zinc-blende GaP [F-43m], vacancy of Ga next to a vacancy of P, charge +1, spin 1/2, about Cs symmetry, nucleus: P with 4 Ga at 2.36 to 2.38 Å, 3.86 Å from the atom with the most spin, mean of 2 alike
functional: PBEsol on HSE06 geometries
remark: the isotropic part lacks core polarization; in a test radical the isotropic part was over 25% off the all-electron value
³¹P isotropic hyperfine interaction a_iso: 27.9 MHz
³¹P anisotropic hyperfine coupling constant b (A∥ = a + 2b): 17.3 MHz